WZ gallium arsenide, wavelength: 850, thickness: 600, diameter: 5, bias: 1.2, gap: HSE06, bands: hse06 by AMSET (on HSE06's bands) => electron mobility (μe) in the PD 4930.3 cm²/Vs, μp in the photodiode 415.5 cm²/Vs
silicon disulfide (No. 72), wavelength: 248, thickness: 2000, diameter: 50, bias: 3, gap: HSE06, bands: semilocal by AMSET (on r²SCAN's bands) => electron mobility (μe) in the PD 94.9 cm²/Vs, μp in the photodiode 31.5 cm²/Vs